Au3SrGe3 in No. 11 / r²SCAN / Au 5d orbital occupancy per atom 9.6 / occupied Au 5d band center relative to the Fermi level -4.98 eV / Ge 4s orbital occupancy per atom 1.7 / occupied Ge 4s band center relative to the Fermi level -8.26 eV / Ge 4p orbital occupancy per atom 2.9 / occupied Ge 4p band center relative to the Fermi level -3.06 eV
SnCr2Cs3Cl9 in No. 5 / r²SCAN+U+rVV10 / effective valence band density of states (300 K) 1.2e+19 cm^-3 / E(VB) − E(VB−1) in the spin channel of the valence-band maximum 0.50 eV / depth of the opposite-spin valence-band top below the VBM 1.37 eV
BaVO5SeF in No. 61 / r²SCAN shifted to the HSE06 gap / real part of the refractive index for E ∥ a at 589 nm 1.90 / index of refraction for b-polarized light (589 nm) 2.05 / refractive index nc at 589 nm 1.87
Al6Pd5La3 in No. 59 / r²SCAN / free-carrier plasma frequency 2.76 eV / root mean square (RMS) electron velocity on the Fermi surface 3.47 ×10⁵ m/s / bulk resistivity × electron mean free path 24.4 ×10⁻¹⁶ Ω m² / smallest principal plasma frequency 1.51 eV / maximum plasma frequency 4.00 eV / ρλ product along the best axis 12.7 ×10⁻¹⁶ Ω m²